DFT results

Ag2Ta3TeS6 (Amm2) by r²SCAN → formation enthalpy -0.93 eV per atom
Zr4InC3 (P6_3/mmc) by r²SCAN → formation enthalpy -0.94 eV per atom
Zr2RuAl3 (P6_3/mmc) by r²SCAN → formation enthalpy -0.69 eV per atom
YPd7As2 (I4/mmm) by r²SCAN → formation enthalpy -0.60 eV per atom